Task: estimate the GGA-PBEsol result for Ca2SnZrO6 (Fm-3m) (remark: doubtful).
Answer: atomic volume 13 Å^3/atom

Q: What does r²SCAN+D4 give for MgSe (P63mc)?
A: The wavenumber of the lowest-lying optical phonon at the Brillouin zone centre (negative if imaginary) is 20.26 cm⁻¹, the relative permittivity εr (electronic contribution, averaged over directions) is 4.243, the isotropically averaged refractive index n(λ → ∞) is 2.060 and the optical birefringence (extraordinary minus ordinary) is 0.004.
Measurements on MgSe (rock salt, Fm-3m) find a refractive index of 2.44 (at 589 nm). Measurements on MgSe (rock-salt, Fm-3m) find an electronic permittivity of 5.95.

Task: estimate the GGA-PBE result for Ga₁₈Ni₃V₅ (Cm).
Answer: atomic volume 16 Å^3/atom

Q: What does r²SCAN give for NbVC2 (R-3m)?
A: The D(E) averaged from about 0.2 eV below to about 0.2 eV above EF is 0.412 states/eV per atom and the average Fermi velocity is 5.013 10⁵ m/s.